Computed values

crystal	system	method	remark	0/-1 CTL referenced to the 4H-SiC VBM [eV]
Si vacancy with added 3 H near the interface of SiO2 on the polar faces of 4H-SiC	3.2 Å into the 4H-SiC from interface 1, the Si face, (0001), of 4H-SiC against SiO2	HISS	one site in one model; the same calculation in HSE06 missed its lab check	1.80